{"formula": "monoclinic hafnium oxide", "sg": "P2_1/c, No. 14", "case": "interstitial Li atom next to substitutional La on the Hf site, charge +1, spin 1/2, about C1 symmetry, nucleus: Hf with 7 O at 2.01 to 2.21 Å, 2.21 Å from the atom with the most spin", "xc": "DFT-HSE06", "remark": "the isotropic part lacks core polarization", "¹⁷⁷Hf principal hyperfine coupling constant (smallest in magnitude) [MHz]": -9.27, "¹⁷⁷Hf A-tensor eigenvalue of intermediate magnitude [MHz]": -9.40, "principal component of A(¹⁷⁷Hf) with the largest absolute value [MHz]": -10.6}